Calculated properties

At the CCSD(T)//ωB97X-D3(BJ) level, the gas-phase dissociative electron attachment e⁻ + PH(NEtMe)2 → PH(NEtMe) + NEtMe⁻ (remark: not checked against measurements) shows a thermochemical threshold energy at 0 K of 2.26 eV. According to PBE0-D3(BJ)//ωB97X-D3(BJ), the gas-phase dissociative ionization e⁻ + SePhCl → SeCl + Ph⁺ + 2 e⁻ (remark: not checked against measurements) has a thermochemical threshold energy at 0 K of 11.31 eV. According to CCSD(T)//ωB97X-D3(BJ), the gas-phase dissociative ionization e⁻ + Ge(NHMe)(NEtMe) → Ge(NEtMe)⁺ + NHMe + 2 e⁻ (remark: not checked against measurements) has a thermochemical threshold energy at 0 K of 9.60 eV. At the r2SCAN-D4//ωB97X-D3(BJ) level, the gas-phase ion-pair formation e⁻ + Cr(CO)5(SMe2) → Cr(CO)4(SMe2)⁻ + CO⁺ + e⁻ (remark: not checked against measurements) shows a thermochemical threshold energy at 0 K of 13.96 eV.